DFT results

We ran WC on In(Cu) in L12 AuCu3 (Pm-3m, no. 221) (16.7% In doping) and found that its density of states N(E) averaged over approximately EF ± 0.4 eV is 0.291 states/eV per atom.
When Zr3Co3ZnHg2 (Amm2, no. 38) is calculated with DFT-r2SCAN, the density of states N(E) averaged over approximately EF ± 0.4 eV is 0.680 states/eV per atom, the spin polarisation in the vicinity of the Fermi level is -10.85 % and the highest spin magnetic moment among all atomic sites is 1.677 μB.
We ran DFT-PBEsol on Pb substituting for Al in Ti2Pd9Al (P4/mmm) (1 in 4) and found that its density of states N(E) averaged over approximately EF ± 0.4 eV is 0.446 states/eV per atom.
We ran DFT-HSE06 on Sb(Zr) (6-fold site) in hexagonal zirconium(II) oxide (16.7% Sb doping) and found that its density of states N(E) averaged over approximately EF ± 0.4 eV is 0.225 states/eV per atom.
We ran r2SCAN+rVV10 on Ti(Hf) (10-fold site) in Hf3Te2 (I4/mmm, no. 139) (16.7% Ti doping) and found that its density of states N(E) averaged over approximately EF ± 0.4 eV is 0.576 states/eV per atom.
We ran WC on Au(i)^{0} in Ba6Au2Al (Fmmm, no. 69) (27 atoms/cell) and found that its density of states N(E) averaged over approximately EF ± 0.4 eV is 0.791 states/eV per atom.
When Ag4Zn2Al (Cmmm) is calculated with DFT-r2SCAN (remark: doubtful), the density of states N(E) averaged over approximately EF ± 0.4 eV is 0.259 states/eV per atom.
When a neutral Sb-on-Ge antisite in Au4GeSb3 (Pm-3m) (32-atom cell) is calculated with DFT-PBEsol, the density of states N(E) averaged over approximately EF ± 0.4 eV is 0.446 states/eV per atom.